RhPt3Cu2 intermetallic (P4/mmm, no. 123) by r2SCAN => σ_abs/V for a small spherical nanoparticle in water at λ = 400–700 nm 14 μm²/μm³, σ_abs/V for a small spherical nanoparticle in water at λ = 700–1350 nm 2.7 μm²/μm³
MnFe4Ir15 intermetallic (P4/mmm, no. 123), recoil-free γ-ray resonance absorption by iridium-193 by r2SCAN => average Mössbauer isomer shift (IS) referenced to iridium metal 0.40 mm/s
C4H18Cl6Hg3N2O2S2 (P-1, no. 2) by HSE06 => calculated minimum direct band gap 4.17 eV, bandgap calculated with spin–orbit coupling (SOC) 4.03 eV, calculated E_g^dir (with SOC) 4.14 eV
bismuth vanadium oxide (Bi2VO5) (Ama2, no. 40) by HSE06 => largest unsigned sphere-projected magnetic moment among vanadium sites 0.73 μ_B
copper manganese tin telluride (Cu2MnSnTe4) (I-42m, no. 121) by r2SCAN+rVV10 => m_e* in the ab plane 0.22 m_0, electron m* (∥ c) 0.24 m_0
barium tin oxide (Ba3SnO) (Imma, no. 74) by r2SCAN+rVV10 => CIELAB lightness L* 69, CIE a* -1, CIELAB yellow-blue coordinate b* 7, C* value in CIELAB color space 7
yttrium zinc sulfide (Y6Zn2S3) (C2/m, no. 12) by r2SCAN (remark: metallic, and in good metals electrons carry most of the heat) => B/G 1.82, v_l 4.95 km s⁻¹, transverse sound velocity 2.79 km s⁻¹, mean sound speed 3.10 km s⁻¹, Debye temperature T_D 319 K, minimum lattice thermal conductivity κ_min 0.70 W m-1 K-1
Ca5Mg4Rh4 intermetallic (I4/m, no. 87) by r2SCAN (remark: metallic, and in good metals electrons carry most of the heat) => B/G 2.19, v_l 4.62 km s⁻¹, transverse sound velocity 2.46 km s⁻¹, mean sound speed 2.75 km s⁻¹, Debye temperature T_D 291 K, minimum lattice thermal conductivity κ_min 0.67 W m-1 K-1
Y3FeAl3Sn2 intermetallic (P-62m, no. 189) by r2SCAN => density of states at the Fermi energy including spin-orbit interaction 0.19 per eV per atom
Pd2PbBi intermetallic (Cm, no. 8) by r2SCAN => nearest-neighbour Pd–Pb distance 2.85 Å, Pd–Pd nearest-neighbor distance 2.85 Å, nearest-neighbour Pd–Bi distance 2.87 Å
AgZnIn intermetallic (P4/nmm, no. 129) by r2SCAN => spectral width of the hyperbolic regime 0.00 eV, absorptive part ε_2 of the interband dielectric function averaged from 800 to 2500 nm 54
lanthanum bismuth oxide (La2Bi7O14) (P1, no. 1) by r2SCAN => bismuth 6p occupation number per atom 1.4, centroid of the occupied Bi 6p PDOS (E_VBM = 0) -3.51 eV, oxygen 2p occupation number per atom 4.9, centroid of the occupied O 2p PDOS (E_VBM = 0) -2.46 eV